DFT (r2SCAN) gives the 13 O atoms (those within 4 Å of the defect) at an O vacancy holding one H (charge +1; as H on metal; the missing O was bonded to 2 In and 2 Zn; nearest metals Zn at 1.9 Å, In at 2.2 Å, In at 2.3 Å, Zn at 2.7 Å and In at 3.8 Å) in amorphous In-Zn oxide (In:Zn = 5:1) (remark: not checked against measurements; a learned potential made the glass; without the cell's charged background, about 0.2 eV higher per unit of positive charge) an average initial-state O 1s core-level binding energy shift relative to the same atoms in the defect-free structure of 0.13 eV.